Computed values

formula, space group, case, method, remark, result
Mn-Co-Pb compound MnCo2Pb, "Fm-3m, cubic", -, DFT-PBEsol, -, electronic DOS in a window of about ±0.2 eV centered on the Fermi energy 0.378 states/eV per atom; ⟨vF⟩ 5.136 10⁵ m/s; spin polarisation in the vicinity of the Fermi level 62.68 %; maximum local spin moment 3.119 Bohr magnetons
NbPt2SSe5, P3m1, -, MGGAC, -, electronic DOS in a window of about ±0.2 eV centered on the Fermi energy 0.278 states/eV per atom
nickel niobium oxide (NiNbO3), "R-3c, rhombohedral", -, DFT (LDA), -, electronic DOS in a window of about ±0.2 eV centered on the Fermi energy 0.894 states/eV per atom; spin polarisation in the vicinity of the Fermi level -97.52 %; maximum local spin moment 0.960 Bohr magnetons
V6SnGe, Pm-3, -, MS-PBEl, "doubtful: the cells may be in different spin or electronic states, so their differences needn't come from the stated change", electronic DOS in a window of about ±0.2 eV centered on the Fermi energy 1.494 states/eV per atom
β-USi2, P6/mmm, +1% biaxial strain in the (10-10) plane, DFT-HSE06, -, electronic DOS in a window of about ±0.2 eV centered on the Fermi energy 0.475 states/eV per atom; spin polarisation in the vicinity of the Fermi level 18.10 %; maximum local spin moment 1.914 Bohr magnetons; strain energy -63.23 meV/atom; ⟨σ∥⟩ (tension positive) 0.725 GPa
ruthenium boride (Ru2B3), "P6_3/mmc, hexagonal", 15 GPa, DFT-r2SCAN, -, electronic DOS in a window of about ±0.2 eV centered on the Fermi energy 0.178 states/eV per atom
titanium oxide (Ti6O), "P-31m, trigonal", "ε_[0001] = +2%, uniaxial", DFT-PBEsol, -, electronic DOS in a window of about ±0.2 eV centered on the Fermi energy 0.787 states/eV per atom; strain energy 4.394 meV/atom; uniaxial stress (tension positive) 4.513 GPa
niobium tin platinum selenide (NbSnPtSe6), "R3, rhombohedral", 1 GPa, DFT (LDA), -, electronic DOS in a window of about ±0.2 eV centered on the Fermi energy 0.411 states/eV per atom
Al-W compound AlW4, "I4/m, tetragonal", -, r2SCAN+D3(BJ)-ATM+SOC, -, electronic DOS in a window of about ±0.2 eV centered on the Fermi energy 0.466 states/eV per atom
Hf2TaSe6, R-3, -1.6% biaxial strain in the (0001) plane, OFR2, -, electronic DOS in a window of about ±0.2 eV centered on the Fermi energy 0.379 states/eV per atom
hafnium oxide (Hf4O), "Pm-3m, cubic", -, DFT-HSE06, -, electronic DOS in a window of about ±0.2 eV centered on the Fermi energy 0.440 states/eV per atom
Li-Pt-In compound Li2PtIn, "F-43m, cubic", -, DFT-PBEsol, -, electronic DOS in a window of about ±0.2 eV centered on the Fermi energy 0.353 states/eV per atom; ⟨vF⟩ 8.788 10⁵ m/s; GH 24.43 GPa; modulus of elasticity (Hill average) 66.71 GPa; elastic stiffness c11 93.28 GPa; elastic stiffness c12 77.00 GPa
W2Co2NiRh, C2, "+1.6% biaxial strain in the (001) plane, other dimensions held", DFT-HSE06, -, electronic DOS in a window of about ±0.2 eV centered on the Fermi energy 0.550 states/eV per atom; strain energy 13.32 meV/atom; ⟨σ∥⟩ (tension positive) 10.13 GPa
CuAl2-type dichromium boride, -, -, DFT (LDA), -, electronic DOS in a window of about ±0.2 eV centered on the Fermi energy 0.856 states/eV per atom
Zr-Al compound Zr2Al3, "Fdd2, orthorhombic", (001) plane strained biaxially by -2%, DFT-r2SCAN, -, electronic DOS in a window of about ±0.2 eV centered on the Fermi energy 0.501 states/eV per atom; strain energy 11.89 meV/atom; ⟨σ∥⟩ (tension positive) -5.305 GPa
Rh-Pt-Al compound Rh3PtAl4, "Pmmm, orthorhombic", -, DFT-PBEsol, -, electronic DOS in a window of about ±0.2 eV centered on the Fermi energy 0.257 states/eV per atom; GH 99.37 GPa; modulus of elasticity (Hill average) 257.4 GPa; VRH Poisson's ratio 0.295; longitudinal wave speed cL in a polycrystal 6.019 km/s; polycrystalline shear wave velocity 3.244 km/s
δ-AuSn, P63/mmc, +1.5% uniaxial strain along [0001], PBEsol+D3(BJ)+SOC, -, electronic DOS in a window of about ±0.2 eV centered on the Fermi energy 0.354 states/eV per atom; ⟨vF⟩ 10.67 10⁵ m/s
scandium platinum antimonide (ScPt5Sb), "P4/mmm, tetragonal", -, DFT-r2SCAN, -, electronic DOS in a window of about ±0.2 eV centered on the Fermi energy 0.155 states/eV per atom
titanium molybdenum tantalum silicide (TiMo2TaSi4), "Pmm2, orthorhombic", (100) plane strained biaxially by -2.4%, DFT-HSE06, doubtful, electronic DOS in a window of about ±0.2 eV centered on the Fermi energy 0.290 states/eV per atom
lanthanum yttrium boride (LaY2B6), "R-3m, rhombohedral", (0001) plane strained biaxially by +1%, DFT-HSE06, -, electronic DOS in a window of about ±0.2 eV centered on the Fermi energy 0.318 states/eV per atom
Ge3C2, "I-4m2, tetragonal", in the Si3C2 lattice, DFT-PBEsol, doubtful, electronic DOS in a window of about ±0.2 eV centered on the Fermi energy 0.406 states/eV per atom
Co-Ag compound CoAg, "P4/nmm, tetragonal", -, DFT-PBEsol, -, electronic DOS in a window of about ±0.2 eV centered on the Fermi energy 0.715 states/eV per atom; ⟨vF⟩ 3.622 10⁵ m/s; spin polarisation in the vicinity of the Fermi level -60.08 %; GH 52.17 GPa; modulus of elasticity (Hill average) 140.2 GPa; elastic stiffness c11 219.6 GPa
CdPt5Pd2, I4/mmm, +1.8% shear strain between [001] and [100], r2SCAN+D3(BJ), -, electronic DOS in a window of about ±0.2 eV centered on the Fermi energy 1.082 states/eV per atom; shear stress 1.507 GPa
Ca-Mn-Zn compound Ca4Mn3Zn, "Pmm2, orthorhombic", 4.5 GPa, DFT (LDA), -, electronic DOS in a window of about ±0.2 eV centered on the Fermi energy 1.059 states/eV per atom; spin polarisation in the vicinity of the Fermi level -45.07 %; maximum local spin moment 3.542 Bohr magnetons